Computed values

- (101) surface of α-cristobalite SiO₂ with a single-silanol density of 4.9 nm⁻², C atom (in C12H29HfN3; bonded to 3 H and C; one of 6 alike) of the adsorbed product of the step O-Hf(NEt2)3* + H → O-Hf(NEt2)2(NEtCHMe)* + H2 (earlier: Hf(NEt2)4 binds at O-H and loses NEt2 as HNEt2), adsorbed at a surface density of 0.61 × 10¹⁴ per cm²: HSE06 ΔSCF on r²SCAN+rVV10 geometries (remark: not checked against measurements; the product may have lower forms) core-level C 1s binding-energy shift (relative to C bonded to 3 H and C in gaseous Hf(NEt2)4) -0.06 eV
- hydroxylated monoclinic HfO₂ (1̄11) facet with 2.3 terminal OH and 2.3 μ-OH groups per nm², C atom (bonded to 3 C and Ru; one of 2 alike) of intact adsorbed tricarbonyl(2,3-dimethylbutadiene)ruthenium, adsorbed at a surface density of 0.76 × 10¹⁴ per cm²: PBEsol ΔSCF on r²SCAN+rVV10 geometries (remark: not checked against measurements) core-level C 1s binding-energy shift (relative to C bonded to 3 C and Ru in gaseous Ru(dmbd)(CO)3) -0.20 eV
- bare Ru(0001), C atom (bonded to 3 H and F) of intact adsorbed CH3F, coverage 0.99 per nm²: r²SCAN ΔSCF on r²SCAN+rVV10 geometries (remark: not checked against measurements) ΔEB(C 1s) relative to C bound to 3 H and F in gaseous CH₃F, after adding the work function Φ of the adsorbate-free surface -1.77 eV, initial-state part of the C 1s shift (relative to C bonded to 3 H and F in gaseous CH3F, after adding the adsorbate-free surface's work function) 1.08 eV, final-state (screening) part of the C 1s shift (relative to C bonded to 3 H and F in gaseous CH3F, after adding the adsorbate-free surface's work function) -2.85 eV